DFT results

formula	system	method	remark	O 1s BE shift (reference: mean peak position inside the amorphous HfO2 film) [eV]
HfO2 on InGa3Zn2O8 (both amorphous)	O atom (bonded to 3 Hf at 2.10 to 2.12 Å; 1.7 Å into the amorphous HfO2 from the interface) in a stack	HSE06 ΔSCF	atoms' shifts narrowly missed their lab check; one small model of the interface	0.39